First-principles data

Ag3ICl2 (Cmcm) (ion: Ag, by: vacancy, directions: 1) was studied in PBEsol (on a learned potential's structures, which DFT didn't relax again where its forces were small, with any size correction from that potential's own relaxations), where its migration barrier for vacancy-mediated Ag diffusion equals 0.06 eV.